Simulation summary

| Compound | Symmetry | Case | Functional | Remark | Result |
|---|---|---|---|---|---|
| NaLi2CrO4 | I-42m | - | PET-OMat-S (machine-learned potential) | - | average volume per atom 11.8 A^3/atom |
| Al3CuNi2Y3 | - | slab cut parallel to the (10-10) plane, about 12 Å thick (on the ordered crystal's own axes), with Er for the outermost Y | DFT (PBEsol) | - | work function Φ 3.00 eV |
| Nb2BaO6 (1 0 0) surface | Pbam | 6.1 Å film | r2SCAN meta-GGA | - | specific surface energy 0.82 J/m^2 |
| YRhPt | Imma | neutral Rh vacancy, 36-atom cell, from the pure elements | r2SCAN meta-GGA | - | formation energy E_f 2.10 eV |
| ScBiS2 | C2/c | (010) surface, 7.3 Å film | AM05 | doubtful: it includes the strain energy of another functional's geometry | specific surface energy 0.50 J/m^2 |
| In8As3Sb5 | R3m | neutral vacancy on the In sublattice (VIn) (site 6 of 8), 48-atom cell | r2SCAN meta-GGA | - | theoretical E_gap (HOMO-LUMO) 0.000 eV |
| Sr2Ni3AuSb4 | C222 | Si substituting for Sb (site 1 of 3), 1 in 12 | HSE06 hybrid DFT | - | DOS within ~0.4 eV of EF 0.375 states/eV per atom |
| Ru2Y4Mg3 (1 1 0) surface | P2/m | 13.6 Å film | DFT (PBEsol) | - | DOS within ~0.2 eV of EF 0.805 states/eV per atom |